Simulation summary

Crystal & Symmetry & Case & Method & Remark & Result & experiment \\
\hline
trigonal InCuSb & P3m1, No. 156 & - & OFR2 & - & DOS near E$_{F}$ (about ±0.2 eV) 0.415 states/eV per atom; Fermi-surface average of v$_{F}$ 10.53 10⁵ m/s & - \\
hexagonal SnCrO$_{2}$ & P6$_{3}$/mmc, No. 194 & under biaxial strain of -0.75% in the (11$\bar{2}$0) plane & PBEsol & - & max. atomic spin moment m$_{s}$ 2.542 Bohr magnetons; strain energy 1.213 meV/atom; mean in-plane normal stress in the tension-positive convention -2.111 GPa & - \\
triclinic CuK$_{4}$P$_{2}$S$_{8}$ & P$\bar{1}$, No. 2 & - & r2SCAN & - & max. atomic spin moment m$_{s}$ 0.393 Bohr magnetons & - \\
Cd2HgCu2S5 & R3m & - & optB86b-vdW & - & DOS near E$_{F}$ (about ±0.2 eV) 0.548 states/eV per atom & - \\
monoclinic Pt$_{6}$Fe$_{3}$Sc$_{2}$Zr & C2/m, No. 12 & - & HSE06 & - & magnetic moment per atom 0.70 μB per atom & - \\
triclinic MnCaBrCl$_{5}$ & P1, No. 1 & - & LDA & - & magnetic moment per atom 0.38 μB per atom & - \\
Hf₂SSeTe₂ & P3m1 & - & HSE06 & doubtful & computed smallest direct gap 1.176 eV & - \\
zinc-blende CdSe & F-43m & -1.5% uniaxial strain along [110] & PBE0 & without LO-TO splitting & ω$_{max}$(Γ) 166 1/cm & unstrained CdSe (zincblende, F-43m): zone-centre TO phonon 169 cm⁻¹ (300 K) \\
tetragonal Au$_{4}$Zr & I4/m, No. 87 & - & PET-OMAD-S (machine-learned potential) & - & V/N 17.5 Å³ per atom & - \\
hexagonal NiRu$_{5}$ & P$\bar{6}$m2, No. 187 & at 20 GPa & HSEsol & - & DOS near E$_{F}$ (about ±0.2 eV) 0.620 states/eV per atom & - \\
BaCaH2N2 & I41md & - & TPSS & - & conduction-band effective mass 0.31 mₑ & - \\
A15 Cr$_{3}$Ge & - & under biaxial strain of -1% in the (001) plane & LDA & - & DOS near E$_{F}$ (about ±0.2 eV) 0.751 states/eV per atom & - \\
monoclinic Y$_{3}$SbAsSe & C2, No. 5 & - & optB88-vdW & - & DOS near E$_{F}$ (about ±0.4 eV) 0.316 states/eV per atom & - \\
tetragonal GaZr$_{2}$Sb$_{3}$ & P$\bar{4}$m2, No. 115 & +1.2% shear, axes [100] and [001] & HISS+SOC & - & computed energy band gap 0.00 eV & - \\
monoclinic LaAcCs$_{2}$Se$_{4}$ & P2/m, No. 10 & - & PBEsol & - & V/N 36.1 Å³ per atom & - \\
tetragonal Pt$_{3}$Sc$_{2}$Ca & P4/mmm, No. 123 & - & OFR2 & - & computed energy band gap 0.00 eV & - \\
tetragonal MoTi$_{2}$Mg & P4/mmm, No. 123 & - & PBEsol & - & elastic Debye temperature θ$_{D}$ 341.8 K & - \\
orthorhombic Zn$_{2}$MgTe$_{3}$ & Imm2, No. 44 & - & GAM & - & V/N 32.8 Å³ per atom & - \\
orthorhombic Zn$_{2}$AuLaSi & Imm2, No. 44 & cell parameters taken from LaAuZn$_{2}$Ge & HSE06 & - & computed energy band gap 0.00 eV & - \\
cubic Tl$_{3}$TaSe$_{4}$ (thallium tantalum selenide) & I$\bar{4}$3m, No. 217 & cell parameters taken from Tl$_{3}$TaS$_{4}$ & LDA & - & computed energy band gap 1.58 eV & - \\
monoclinic BiSbAlS$_{4}$Br & Cm, No. 8 & under biaxial strain of -0.8% in the (001) plane & r2SCAN+D3(BJ) & without LO-TO splitting & ω$_{max}$(Γ) 364 1/cm & - \\
Ag2Rh5 & I4/mmm & - & PET-MAD-S 1.6 (machine-learned potential) & - & V/N 14.7 Å³ per atom & - \\
La6N2O2SeS3 & Cm & - & SevenNet-0 (machine-learned potential) & - & formation energy from the elements -2.38 eV atom⁻¹ & - \\
trigonal Hg$_{2}$Cd$_{3}$MgS$_{6}$ & P3m1, No. 156 & ε_[11$\bar{2}$0] = -0.8%, uniaxial & BEEF-vdW & - & V/N 26.4 Å³ per atom & - \\